Within r2SCAN, Ni5PdFe2 [I4/mmm] (remark: doubtful: it includes the strain energy of another functional's geometry) is found to have a mixing energy relative to Ni3Fe and Pd3Fe in the Pm-3m structure of 39.51 meV atom⁻¹.
NiPd2Fe [P4/mmm] was studied in LDA (remark: doubtful: it includes the strain energy of another functional's geometry), where its mixing energy relative to Ni3Fe and Pd3Fe in the Pm-3m structure equals 31.05 meV atom⁻¹.